{"compound": "Si3C", "space_group": "P-4m2", "system": "phosphorus substitutional on silicon (next to 4 Si), 16.7% P-doped, under +1.2% (001) epitaxial strain", "method": "DFT (LDA)", "D(E) averaged from about 0.4 eV below to about 0.4 eV above EF [states/eV per atom]": 0.229}
{"compound": "PbSiGe2", "space_group": "R3m", "method": "r2SCAN+SOC", "D(E) averaged from about 0.4 eV below to about 0.4 eV above EF [states/eV per atom]": 0.142}
{"compound": "HfAgGa2", "space_group": "P4/mmm", "system": "platinum substitutional on silver, dopant: Pt, 25%", "method": "DFT-PBE", "D(E) averaged from about 0.4 eV below to about 0.4 eV above EF [states/eV per atom]": 0.405}
{"compound": "Au5CuSn6", "space_group": "R-3", "system": "Zn substituting for Au (site 2 of 3), 20% Zn", "method": "DFT-PBE", "D(E) averaged from about 0.4 eV below to about 0.4 eV above EF [states/eV per atom]": 0.385}